DFT results

ωB97X-D3(BJ) predicts that the gas-phase ligand exchange SiH(N(CH3)2)3 + SiH2Cl2 → SiHCl(N(CH3)2)2 + SiH2ClN(CH3)2 has a ΔS‡(298 K, 1 bar) relative to separated reactants on the singlet surface of -200.9 J/(mol K) and a vibrational zero-point component of Δ‡H on the singlet PES referenced to the separated reactants of 11.7 kJ/mol.

ωB97X-D3(BJ) gives the Sc(N(CH3)2)2(SiH3) + HN(CH3)2 product channel of the gas-phase Sc(N(CH3)2)3 + SiH4 reaction a ΔS‡(298 K, 1 bar) relative to separated reactants on the singlet surface of -125.5 J/(mol K) and a vibrational zero-point component of Δ‡H on the singlet PES referenced to the separated reactants of -1.0 kJ/mol.